Calculated properties

[r²SCAN+rVV10] Si(001)-(2×1):H surface with SB steps of the nonrebonded type, bare only at the reaction site, reaction C2H2(g) → C2H2* (addition to dangling bonds; one C atom bonds to each site) at two neighbouring atoms of a step's edge (bare Si and bare Si), 4.73 nm² supercell: length of the new C-Si bond in the product (shorter of two) = 1.91 Å, length of the new C-Si bond in the product (longer of two) = 1.91 Å
[r²SCAN+rVV10] amorphous SiO₂ with 4.1 OH per 100 Å² of surface, reaction BuCCH → C6H10(HO)* (in which the surface's Si-O bond parts, with what it took from the surface in brackets; BuCCH = 1-hexyne), surface cell area 1.45 nm² (remark: one patch of a glass that a learned potential made; the slab has a lower form): length of the new C-Si bond in the product = 1.80 Å, length of the new C-O bond in the product = 1.35 Å